## ThNi2 (0001) on Sr3P2O8 (0001)
r2SCAN+rVV10 results
remark: this method failed a lab check: work of separation
interfacial work of separation: 0.688 J m-2

## Mg4Ta2O9 (0001) on AlSb (111)A, fit 2
r2SCAN+rVV10 results
interfacial work of separation: 1.13 J m-2
shortest interatomic distance across the interface: 1.91 Å
interface dipole potential: -2.65 eV

## Ca3SiO (100) on ZnSe (110)
r2SCAN+rVV10 results
interfacial work of separation: 1.42 J m-2
shortest interatomic distance across the interface: 2.26 Å
interface dipole potential: -2.62 eV

## hexagonal MoS2 (0001) on MgTiO3 (0001)
r2SCAN+rVV10 results
interfacial work of separation: 0.430 J m-2
shortest interatomic distance across the interface: 2.67 Å
interface dipole potential: 0.390 eV

## LaCd (100) on Au (100)
r2SCAN+rVV10 results
interfacial work of separation: 3.14 J m-2
shortest interatomic distance across the interface: 2.82 Å
contact potential difference Φ(LaCd) − Φ(Au): -2.28 eV

## TiS3 (001) on CaO2 (001)
r2SCAN+rVV10 results
interfacial work of separation: 0.393 J m-2
shortest interatomic distance across the interface: 3.19 Å
interface dipole potential: 0.111 eV

## ZrPtGe (101) on Ta2C (0001)
r2SCAN+rVV10 results
interfacial work of separation: 4.66 J m-2
shortest interatomic distance across the interface: 2.57 Å
contact potential difference Φ(ZrPtGe) − Φ(Ta2C): -0.570 eV

## XeF4 (11-1) on AgCoO2 (0001)
r2SCAN+rVV10 results
interfacial work of separation: 1.83 J m-2
shortest interatomic distance across the interface: 2.10 Å
interface dipole potential: 2.32 eV